DFT results

crystal; space group; theory; result
Zr3NbCN3; Amm2; DFT-HSE06; "D(E) averaged from about 0.2 eV below to about 0.2 eV above EF 0.259 states/eV per atom; isotropic shear modulus μ (Hill approximation) 169.4 GPa; Hill-averaged Young's modulus 421.3 GPa; Hill-averaged Poisson ratio 0.243; polycrystalline longitudinal elastic wave velocity vl 8.202 km s⁻¹; transverse sound velocity vt of the polycrystalline aggregate 4.776 km s⁻¹"
tin ditelluride (SnTe₂); I4/mcm, no. 140; DFT-PBEsol; mean atomic volume 30 Å3/atom